DFT results

1. Ru grain boundary on (11-22) with its loosely packed Ru atom replaced by O: PET-MAD (a learned potential) segregation energy normalised per defect -0.227 eV, excess volume 0.570 Å
2. substitutional Al on Si site 2 of plane 3, with 4 Si nearest neighbors, in sample 26 of an amorphous Ti<sub>0.50</sub>Si<sub>0.50</sub> contact to Si: r2SCAN (VASP, relaxed) segregation energy relative to the bulk -1.24 eV, electron SBH shift 0.301 eV, volume increase due to the dopant 1.60 Å3
3. Σ3(111) molybdenum boundary with S inserted in cavity 1 and its tight-site atom replaced by S: r2SCAN (our DFT code, relaxing) segregation energy normalised per defect -1.56 eV, excess volume 1.49 Å, specific resistance 2.303 fΩ m²
4. a Σ5(310) grain boundary in Cu with C in hole 1 and C for its roomy atom, in a 2-fold cell: PET-MAD (a learned potential) segregation energy normalised per defect -0.879 eV, grain boundary energy per unit area 0.252 J/m2, excess volume 0.637 Å
5. Si hopping along Si²⁺-NH(for O)-Si⁴⁺ at a Si(001)/SiO2 interface, model A (across 19: Si-O-Si 144°): PET-MAD (a learned potential) formation energy E<sub>f</sub> relative to the atom in bulk crystalline Si 3.69 eV, ΔE of the hop 0.524 eV
6. O<sub>2</sub> on clean Au(111) under +3% strain: r2SCAN (our DFT code) O<sub>2</sub> dissociation energy barrier ΔE‡ 0.87 eV, O<sub>2</sub> adsorption energy (dissociative) -0.985 eV, work function of the surface before the arrival of O<sub>2</sub> 5.25 eV
7. sample 7 of the a-Ti<sub>0.50</sub>(Si,Ge)0.50/Si<sub>0.5</sub>Ge<sub>0.5</sub> contact stack with Ga in place of Ge in the film (site 10, coordination shell of 3 Ti, 1 Ge and 3 Si): PET-MAD (a learned potential, unrelaxed) segregation energy relative to the bulk -0.187 eV
8. (11-24) grain boundary in Ru with interstitial S at site 1 and substitutional S at the tight site: PET-MAD (a learned potential) segregation energy normalised per defect -0.987 eV, grain boundary energy per unit area 0.717 J/m2, excess volume 0.988 Å
9. SiH<sub>2</sub> insertion into H<sub>3</sub>Si-NH<sub>2</sub>: OrbMol (a learned potential, on PBE0 structures) precursor complex binding energy 93.59 kJ/mol, barrier to insertion -47.72 kJ/mol, energy of reaction -210.39 kJ/mol
10. O/Fe(110) adsorption system: BEEF-vdW (VASP) adsorption energy of oxygen at a coverage of 1/4 ML -3.17 eV, perpendicular O vibrational frequency at 1/4 ML 455 1/cm
11. Σ3(112) grain boundary in Cu with S at interstitial sites 1 and 2 (2-fold supercell): PET-MAD (a learned potential) segregation energy normalised per defect -0.356 eV, grain boundary energy per unit area 0.291 J/m2, excess volume 1.38 Å
12. P hopping along Si⁰-Si²⁺-O at a thick Si(001)/SiO2 interface, model C (entry 30: Si-Si 2.33 Å, Si-O-Si 141°) at +4.0% strain: PET-MAD (a learned potential) formation energy E<sub>f</sub> relative to the atom in bulk crystalline Si 2.66 eV, ΔE of the hop 0.0352 eV
13. a Σ5(310) grain boundary in Mo with its tight atom taken out, in a 2-fold cell: LDA (SIESTA, unrelaxed, minimal basis) specific resistance 0.6045 fΩ m²
14. wide sample 5 of the contact of amorphous Ti<sub>0.50</sub>Si<sub>0.50</sub> on silicon with Si replaced by P at plane 4, site 7 (4 Si neighbours): a tunnelling model on HSE06+SOC log10 of the specific contact resistance in Ω cm² -9.36
15. O2 on a monolayer of Re on Ru(0001) at -4.25% strain, with oxygen at 3/4 ML: PET-MAD (a learned potential) O<sub>2</sub> dissociation energy barrier ΔE‡ 0.00 eV, O<sub>2</sub> adsorption energy (dissociative) -6.50 eV
16. O/Ru(1 ML)/Pt(111) (3 L O<sub>2</sub> dosed at 350 K): kinetic Monte Carlo on PET-MAD (a learned potential) surface coverage of O atoms 0.53 ML